Computed values

L12 FeNi3 (Pm-3m), Ni migration by the interstitial mechanism, path: the easiest by r2SCAN on a learned potential's paths -> activation energy for migration 0.27 eV
La2O3, Al migration by the vacancy mechanism, hexagonal, on La's site, paired with a vacancy of La, charge -3 by RPA+ on HSE06's orbitals (remark: The lowest form's or the saddle's largest moves, in the smaller cell and then in HSE06, add up to over 0.8 Å, so HSE06's value is less sure; In earlier runs, with structures that HSE06 relaxed itself, its barrier was 1.51 eV, so r2SCAN's may not suit this or the later methods; this method missed its lab check) -> migration energy barrier Em within the (0 0 1) plane 1.61 eV
rhombohedral lithium tantalate, molybdenum hopping between interstitial positions, +2 charge state, unpaired electrons: 2 by r²SCAN -> 3D migration barrier 2.52 eV
bixbyite indium(III) oxide, germanium hopping between interstitial positions, +2 charge state by RPA+ on HSE06's orbitals (remark: this method missed its lab check) -> 3D migration barrier 0.85 eV